Ga$_{8}$AsSb$_{7}$ (Amm2, no. 38), neutral vacant Ga site (VGa) (site 2 of 5), 32-atom supercell, referenced to the pure elements | r2SCAN-L (remark: doubtful: it includes the strain energy of another functional's geometry) | formation energy 2.14 eV
Ca$_{2}$Ag$_{4}$Zn$_{3}$Al (P$\bar{4}$m2, no. 115), neutral vacant Ag site (VAg) (site 2 of 3), 30-atom supercell, referenced to the pure elements | r2SCAN+SOC (remark: doubtful: it includes the strain energy of another functional's geometry) | formation energy 0.84 eV
BaHf$_{4}$S$_{8}$ (R$\bar{3}$m, no. 166), neutral vacant Hf site (VHf) (site 1 of 2), 26-atom supercell, referenced to the pure elements | MACE-MPA-0 (machine-learned potential) | formation energy 5.00 eV
FeNi6Zn (P4/mmm), neutral Ni vacancy (next to 4 Fe and 8 Ni), 32-atom cell, from the pure elements | PBEsol | formation energy 1.96 eV
Nb4WCr3N4 (Amm2), neutral Nb vacancy (site 2 of 3), 24-atom cell, from the pure elements | BEEF-vdW (remark: doubtful: it includes the strain energy of another functional's geometry) | formation energy 2.88 eV
ScTiCu4In2 (P4/mmm), neutral Sc vacancy, 32-atom cell, from the pure elements | HSE06 (remark: doubtful: it includes the strain energy of another functional's geometry) | formation energy 2.40 eV
Pd$_{5}$Sn (R32, no. 155), neutral interstitial H (H$_{\mathrm{i}}$), 24-atom host supercell, Sn-rich regime | PBEsol | formation energy -0.18 eV
BaUO4 (Pbcm), neutral O vacancy (site 2 of 3), 24-atom cell, from the pure elements | SevenNet-l3i5+D3(BJ) (machine-learned potential) | formation energy 4.85 eV
Mg$_{2}$Pt$_{6}$B (Fm$\bar{3}$m, no. 225), neutral vacant B site (VB), 36-atom supercell, referenced to the pure elements | SCAN+rVV10 (remark: doubtful: it includes the strain energy of another functional's geometry) | formation energy 2.14 eV
In8P4As3Sb (P3m1), neutral P vacancy (site 3 of 4), 48-atom cell, from the pure elements | PBEsol | formation energy 2.21 eV
Zr$_{2}$TaNbTe$_{8}$ (P$\bar{3}$m1, no. 164), neutral Nb-on-Zr antisite defect (NbZr), 36-atom supercell, referenced to the pure elements | rVV10 | formation energy 1.46 eV
Ga2TeS (Cm), neutral Te-on-S antisite (site 3 of 3), 36-atom cell, from the pure elements | r2SCAN+D3(BJ) | formation energy 0.84 eV